Calculated properties

Q: What does r2SCAN+rVV10 give for ZnPbO3 (space group No. 155) (R32 order with 57% unlike pairs)?
A: The energy relative to the R3c order is 13.24 meV/atom.